Simulation summary

optB88-vdW//r2SCAN+rVV10 gives a full inhibitor layer of butylamine (bound by BuNH2 → C4H10N* + ½ H2) on bare Mo(110) (1.54 nm² cell, 5.9 molecules per nm²) (remark: r2SCAN+rVV10 missed its lab check on layers' densities and losses) a mean reaction energy per molecule of -1.61 eV and a reaction energy for returning the most weakly bound molecule to the layer of -1.37 eV.
RPBE//r2SCAN+rVV10 gives a full inhibitor layer of bis(dimethylamino)dimethylsilane (bound by SiMe2(NMe2)2 → SiC6H17N2* + ½ H2) on bare Pt(111) (1.67 nm² cell, 1.2 molecules per nm²) (remark: r2SCAN+rVV10 missed its lab check on layers' densities and losses; another form might fill its gaps) a mean reaction energy per molecule of 1.33 eV and a reaction energy for returning the most weakly bound molecule to the layer of 1.82 eV.
RPBE//r2SCAN+rVV10 gives a full inhibitor layer of tris(dimethylamino)(methyl)silane (bound by SiMe(NMe2)3 → SiC5H15N2* + C2H6N*) on bare W(110) (1.48 nm² cell, 1.3 molecules per nm²) (remark: r2SCAN+rVV10 missed its lab check on layers' densities and losses) a mean reaction energy per molecule of 0.11 eV and a reaction energy for returning the most weakly bound molecule to the layer of 1.16 eV.
optB88-vdW//r2SCAN+rVV10 gives a full inhibitor layer of acetic acid (bound by AcOH + OH* → C2H3O2* + H2O) on Cu<sub>2</sub>O(100) slab with 5.6 bridge-bonded OH per nm² (native Cu oxide model) (1.43 nm² cell, 5.6 molecules per nm²) (remark: r2SCAN+rVV10 missed its lab check on layers' densities and losses) a mean reaction energy per molecule of -0.26 eV and a reaction energy for returning the most weakly bound molecule to the layer of -0.14 eV.
RPBE//r2SCAN+rVV10 gives a full inhibitor layer of 1,2-ethanedithiol (bound by ethanedithiol → C2H5S2* + ½ H2) on TiN(100) (clean surface) (1.78 nm² cell, 3.4 molecules per nm²) (remark: r2SCAN+rVV10 missed its lab check on layers' densities and losses) a mean reaction energy per molecule of -0.46 eV and a reaction energy for returning the most weakly bound molecule to the layer of 0.03 eV.
HSE06-D3(BJ)//r2SCAN+rVV10 gives a full inhibitor layer of ethanol (bound by EtOH + OH* → C2H5O* + H2O) on amorphous WO<sub>3</sub> with 4.1 OH/nm² (model of the native oxide on W) (1.46 nm² cell, 3.4 molecules per nm²) (remark: r2SCAN+rVV10 missed its lab check on layers' densities and losses; another form might fill its gaps; one patch of a glass that a learned potential made; this layer may not form) a mean reaction energy per molecule of -0.24 eV and a reaction energy for returning the most weakly bound molecule to the layer of 0.01 eV.
r2SCAN+rVV10 gives a full inhibitor layer of pentanenitrile (bound by BuCN + H* → C5H10N*) on amorphous HfO<sub>2</sub> film surface with an areal OH density of 6.7/nm² (1.19 nm² cell, 3.3 molecules per nm²) (remark: this method missed its lab check on layers' densities and losses; one patch of a glass that a learned potential made; this layer may not form) a mean reaction energy per molecule of -1.41 eV and a reaction energy for returning the most weakly bound molecule to the layer of -1.31 eV.
optB88-vdW//r2SCAN+rVV10 predicts that a full inhibitor layer of benzenethiol (bound by PhSH → C6H5* + S* + ½ H2) on clean (0001) facet of Ru (1.57 nm² cell, 1.9 molecules per nm²) (remark: r2SCAN+rVV10 missed its lab check on layers' densities and losses; the first product reacted further; this form may be reached only by further steps) has a mean reaction energy per molecule of -4.09 eV and a reaction energy for returning the most weakly bound molecule to the layer of -3.82 eV.
optB88-vdW//r2SCAN+rVV10 predicts that a full inhibitor layer of bis(dimethylamino)dimethylsilane (bound by SiMe2(NMe2)2 → SiC6H17N2* + ½ H2) on bare Cu(111) (1.48 nm² cell, 2.0 molecules per nm²) (remark: r2SCAN+rVV10 missed its lab check on layers' densities and losses; the full layer is unfavourable at 200 °C and 100 Pa; this layer may not form) has a mean reaction energy per molecule of 0.00 eV and a reaction energy for returning the most weakly bound molecule to the layer of -0.18 eV.
r2SCAN+rVV10 gives a full inhibitor layer of CF3COOH (bound by CF3COOH + OH* → C2O2F3* + H2O) on amorphous Al<sub>2</sub>O<sub>3</sub> film surface with an areal OH density of 7.2/nm² (1.11 nm² cell, 3.6 molecules per nm²) (remark: this method missed its lab check on layers' densities and losses; one patch of a glass that a learned potential made; the slab has a lower form) a mean reaction energy per molecule of -0.65 eV and a reaction energy for returning the most weakly bound molecule to the layer of -0.28 eV.
optB88-vdW//r2SCAN+rVV10 predicts that a full inhibitor layer of acetic acid (bound by AcOH + NH2* → C2H3O2* + NH3) on amorphous Si<sub>3</sub>N<sub>4</sub> film surface with NH<sub>2</sub> and NH site densities of 4.3 and 4.3 nm⁻², respectively (1.16 nm² cell, 4.3 molecules per nm²) (remark: r2SCAN+rVV10 missed its lab check on layers' densities and losses; one patch of a glass that a learned potential made; the slab has a lower form) has a mean reaction energy per molecule of -0.60 eV and a reaction energy for returning the most weakly bound molecule to the layer of -0.51 eV.
r2SCAN+rVV10 predicts that a full inhibitor layer of butyl(dimethylamino)dimethylsilane (bound by SiMe2(nBu)(NMe2) + H* → SiC6H15* + C2H7N) on amorphous SiO<sub>2</sub> film surface with an areal OH density of 4.1/nm² (1.45 nm² cell, 2.1 molecules per nm²) (remark: this method missed its lab check on layers' densities and losses; one patch of a glass that a learned potential made; the slab has a lower form) has a mean reaction energy per molecule of -1.22 eV and a reaction energy for returning the most weakly bound molecule to the layer of -1.32 eV.
optB88-vdW//r2SCAN+rVV10 gives a full inhibitor layer of (dimethylamino)trimethylsilane (bound by SiMe3(NMe2) + H* → SiC3H9* + C2H7N) on amorphous InGaZnO<sub>4</sub> film surface with an areal OH density of 6.9/nm² (1.16 nm² cell, 3.4 molecules per nm²) (remark: r2SCAN+rVV10 missed its lab check on layers' densities and losses; one patch of a glass that a learned potential made; the slab has a lower form) a mean reaction energy per molecule of -0.95 eV and a reaction energy for returning the most weakly bound molecule to the layer of -0.62 eV.
rev-vdW-DF2//r2SCAN+rVV10 gives a full inhibitor layer of butanal (bound by butanal + H* → C4H9O*) on hydroxylated m-ZrO<sub>2</sub>(-111) with 4.5 × 10¹⁴ bridging OH/cm² (1.33 nm² cell, 3.0 molecules per nm²) (remark: r2SCAN+rVV10 missed its lab check on layers' densities and losses) a mean reaction energy per molecule of -1.28 eV and a reaction energy for returning the most weakly bound molecule to the layer of -1.18 eV.